Calculated properties

an isolated pair of neutral Ne and Hf atoms, lowest electronic state found, spin-unrestricted by scalar-relativistic r2SCAN → ⟨S²⟩ value at R = 0.6 Å 0.00, ⟨S²⟩ value at R = 0.7 Å 2.00, ⟨S²⟩ value at R = 0.8 Å 2.00, ⟨S²⟩ value at R = 0.9 Å 1.01, ⟨S²⟩ value at R = 1 Å 1.01, ⟨S²⟩ value at R = 1.1 Å 1.01
single gas-phase pair of neutral Al and Tl atoms, lowest electronic state found, spin-unrestricted by scalar-relativistic r2SCAN → ⟨S²⟩ value at R = 1.2 Å 2.02, ⟨S²⟩ value at R = 1.3 Å 2.02, ⟨S²⟩ value at R = 1.4 Å 2.02, ⟨S²⟩ value at R = 1.5 Å 2.03, ⟨S²⟩ value at R = 1.6 Å 2.03, ⟨S²⟩ value at R = 1.8 Å 2.04
single gas-phase pair of neutral B and Sr atoms, lowest electronic state found, spin-unrestricted by scalar-relativistic r2SCAN → ⟨S²⟩ value at R = 0.9 Å 0.76, ⟨S²⟩ value at R = 1 Å 0.76, ⟨S²⟩ value at R = 1.1 Å 0.76, ⟨S²⟩ value at R = 1.2 Å 0.76, ⟨S²⟩ value at R = 1.3 Å 0.77, ⟨S²⟩ value at R = 1.4 Å 0.77
single gas-phase pair of neutral W and Ir atoms, lowest electronic state found, spin-unrestricted by scalar-relativistic r2SCAN → ⟨S²⟩ value at R = 1 Å 3.76, ⟨S²⟩ value at R = 1.1 Å 3.80, ⟨S²⟩ value at R = 1.2 Å 3.76, ⟨S²⟩ value at R = 1.3 Å 3.76, ⟨S²⟩ value at R = 1.4 Å 3.76, ⟨S²⟩ value at R = 1.5 Å 3.76